DFT (PBEsol) run on ordered In0.25Ga0.75P0.5As0.5 (Pm, No. 6) finished: mean distance from In to its 4 nearest neighbours = 2.537 Å, mean distance from Ga to its 4 nearest neighbours = 2.421 Å